DFT results

Calculations on Fe$_4$Pd$_4$Ni [I4/mmm] with MACE-MPA-0 (machine-learned potential) yield a shear modulus (Hill average) of 61.64 GPa, a Young's modulus (Hill average) of 163.9 GPa, an elastic constant C11 of 260.8 GPa, an elastic constant C12 of 92.60 GPa, an elastic constant C13 of 141.8 GPa and an elastic constant C33 of 179.3 GPa.
With DFT-PBEsol, we obtain for IrO$_3$ [R$\bar{3}$c] (ε$_{biax}$ = +2% in the (11$\bar{2}$0) plane, all other strains zero) a calculated band gap of 0.00 eV.
With evGW0@r2SCAN, we obtain for KPH [P1] (-1.5% uniaxial deformation along [100]) a calculated band gap of 3.90 eV.
Calculations on CaAu$_5$Si$_2$ [Immm] with DFT-PBEsol yield a formation energy of -0.35 eV per atom.